DFT results

When Sr_Ga in wurtzite GaN in P63mc (charge +1, spin 1, about Cs symmetry, nucleus: Ga with 4 N at 1.91 to 1.96 Å, 1.96 Å from the atom with the most spin, mean of 2 alike) is calculated with DD-PBE0 on HSE06 geometries, the ⁶⁹Ga nuclear quadrupole coupling eQV_zz/h is 21.2 MHz and the atomic spin population (Voronoi partitioning) is -0.007 electrons. When Be on Ga's site next to Si on Ga's site in beta-Ga2O3 in C2/m (charge +1, spin 1/2, on the Ga site with 4 O at a mean 1.84 Å and the Ga site with 4 O at a mean 1.84 Å, about Cs symmetry, nucleus: Ga with 6 O at 1.92 to 2.08 Å, 4.2 Å from the atom with the most spin, mean of 2 alike) is calculated with HSE06, the ⁶⁹Ga nuclear quadrupole coupling eQV_zz/h is 21.3 MHz, the asymmetry parameter η is 0.22 and the atomic spin population (Voronoi partitioning) is 0.000 electrons. We ran HSE06 on Ga on Zr's site next to Sc on Zr's site in monoclinic ZrO2 in P21/c (charge -1, spin 1/2, about C1 symmetry, nucleus: Ga with 6 O at 1.92 to 2.11 Å, part of the defect, 2.11 Å from the atom with the most spin) (remark: this charge is never the stable one) and found that its ⁶⁹Ga nuclear quadrupole coupling eQV_zz/h is 20.6 MHz, its asymmetry parameter η is 0.41, its atomic spin population (Voronoi partitioning) is -0.007 electrons, its s-orbital spin population in the atom's PAW sphere is -0.003 electrons, its net p-electron spin within the atom's projector augmented-wave sphere is -0.006 electrons and its integrated d spin density inside the atomic PAW sphere is -0.001 electrons.